## bare Co(0001), surface Co atom (bonded to 9 Co, and to Cl and Hf of the adsorbate; 0.1 Å above the adsorbate-free surface's top heavy atom; one of 2 alike) beside intact adsorbed HfCl4, coverage 1.19 per nm²
r2SCAN on r2SCAN+rVV10 geometries results
Bader charge of Co (ground state): 0.10 e
Bader charge of Co (with the core hole, counting its charge): -0.01 e
local spin moment of Co (ground state): 1.86 μB
local spin moment of Co (with the core hole): 0.52 μB

## clean Si-Co-Si trilayer-terminated CoSi2(111), surface Co atom (bonded to 7 Si, and to Si of the adsorbate; 0.4 Å below the adsorbate-free surface's top heavy atom) beside intact adsorbed SiH2(NMe2)2, adsorbed at a surface density of 0.91 × 10¹⁴ per cm²
r2SCAN on r2SCAN+rVV10 geometries results
remark: partly dissociated, with a bond stretched by over 18%
Bader charge of Co (ground state): -1.13 e
Bader charge of Co (with the core hole, counting its charge): -0.85 e